Simulation summary

CrHO2 [Pm] / DFT (PBEsol) / maximum local spin moment: 2.701 Bohr magnetons